First-principles data

Si(110), with one H on each top Si atom, etch step (*Si)(*SiH)SiCl2 + HCl(g) → (*SiH)SiCl3 + *SiH (HCl breaking the Si-Si back bond; once the site has reacted with 1 HCl), 1.25 nm² cell
functional: HSE06-D3(BJ)//r2SCAN+rVV10 with a ωB97M-V cluster correction
remark: r2SCAN+rVV10 missed its lab check on barriers
barrier height ΔE‡ above the adsorbed pre-reaction complex: 1.92 eV
transition-state energy relative to the separated reactants: 1.70 eV
Ea (reverse): 3.70 eV

clean Si(001)-(2×1) with a single subsurface Ge dopant atom just under the site, reaction SiH2Cl2(g) → SiHCl2* + H* (dissociative adsorption) at the two atoms of one dimer (bare Si and bare Si), surface cell area 2.36 nm²
functional: RPBE//r2SCAN+rVV10
remark: r2SCAN+rVV10 missed its lab check on barriers
ΔE‡ (from the adsorbed state): 0.18 eV
transition-state energy relative to the separated reactants: 0.36 eV
energy barrier of the reverse step: 2.00 eV
overall activation energy, largest rise from any state to a later one: 0.36 eV

(101) surface of α-cristobalite SiO₂ with 4.9 Q³ silanols per nm², reaction O-Zr(C5H5)(NMe2)2* + NH2 → O-Zr(C5H5)(NMe2)(NMeCH2)* + NH3 (hydrogen abstraction by a radical; following O-H* + ZrCp(NMe2)3 → O-Zr(C5H5)(NMe2)2* + HNMe2; the grafted Zr is bonded to one O of the surface), 1.63 nm² surface cell
functional: r2SCAN+rVV10
remark: not checked against measurements; depends by tenths of an eV on whether the radical is hydrogen-bonded; depends on whether the radical takes a hydrogen bond
intrinsic activation energy (adsorbed state to transition state): 0.04 eV
transition-state energy relative to the separated reactants: -0.17 eV
activation barrier for the reverse reaction, starting from the adsorbed products: 1.34 eV
overall energy barrier including desorption (largest rise from any state to a subsequent one): 0.69 eV

(0001) surface of β-Si₃N₄ terminated by OH (6.0 nm⁻²) and NH (6.0 nm⁻²), etch step (*N)2(*NH)SiF + HF(g) + HF(g) → (*N)2SiF2···*NH2 + HF(g) (HF adding across the Si-N back bond (to *NH), with a second HF as the proton's relay), 1.50 nm² supercell
functional: RPBE//r2SCAN+rVV10
remark: r2SCAN+rVV10 missed its lab check on barriers; a higher saddle may lie on the way; the surface is metastable, as it has a lower form
barrier height ΔE‡ above the adsorbed pre-reaction complex: 1.00 eV
transition-state energy relative to the separated reactants: 0.49 eV
activation barrier in the backward direction from an intermediate: 0.20 eV
overall energy barrier (largest increase from any state to a subsequent one, including desorption): 1.32 eV

amorphous Al₂O₃ with 7.2 OH/nm², reaction O-H* + WF6 → O-WF5* + HF, 1.11 nm² surface unit cell
functional: rev-vdW-DF2//r2SCAN+rVV10
remark: r2SCAN+rVV10 missed its lab check on barriers; a higher saddle may lie on the way; includes a surface proton's move; one patch of a glass that a learned potential made; other bonds change too; the slab has a lower form
barrier height measured from the adsorbed state: 0.95 eV